According to rev-vdW-DF2, Mo(PF2)2(PF3)* on Mo(110) (remark: this method missed its lab check; a ligand is bound by another atom than usual; some starts fell apart, so it may be short-lived) has a ΔE_form (ref. Mo(s), HF(g), PH3(g), H2(g)) of -7.47 eV.
According to DFT-HSE06, an O vacancy near the interface of amorphous HfO2 on amorphous In3GaZn2O8 (5.0 Å into the amorphous In3GaZn2O8 from interface 1, at a site bonded to 3 Ga + 1 Zn, Fermi level at the VBM of amorphous In3GaZn2O8, against O2 molecules) (remark: one site in one model; the defect moves or rebonds away from this site; a lower structure may be missing; not checked against measurements) has a formation energy of the +2 charge state of -2.37 eV.